Q: What does r2SCAN+rVV10 give for Ba2HfS4(001) (I4/mmm)/SiO2(001) (P41212)?
A: The shortest distance across is 2.12 Å and the interface dipole is -3.31 eV.

Task: estimate the r²SCAN result for the interface between crystalline Hf3Ti and amorphous HfO2, interfacial oxygen 7 nm⁻² (remark: a learned potential made the glass; this method failed its lab check).
Answer: effective work function 3.557 eV